According to HSE06 on r2SCAN geometries, an In atom (bonded to 6 O; 3.39 Å from the defect) at interstitial H (charge +1; as a hydroxyl; nearest metals In at 2.5 Å, In at 2.6 Å, Zn at 2.8 Å, In at 3.1 Å and Ga at 3.3 Å) in amorphous 10:1:1 indium-gallium-zinc oxide (remark: such values missed their lab check, which had only other elements; a learned potential made the glass) has a ¹¹⁵In nuclear quadrupole coupling constant (C_Q) of 192 MHz.

At the r2SCAN meta-GGA level, an In atom (bonded to 5 O and 1 H; to 6 O without the defect; 1.99 Å from the defect) at an O vacancy holding one H (charge -1; as H on metal; the missing O was bonded to 3 In and 1 Ga; nearest metals Ga at 2.0 Å, In at 2.2 Å, In at 2.3 Å, In at 2.7 Å and In at 3.0 Å) in low-density a-InGaZnO4 model with ρ = 5.53 g·cm⁻³ (remark: such values missed their lab check, which had only other elements; a learned potential made the glass; metals trap two of the electrons, and in HSE06 such forms are almost never as stable as charge +1) shows a ¹¹⁵In nuclear quadrupole coupling constant (C_Q) of 104 MHz and an EFG asymmetry parameter η of 0.47.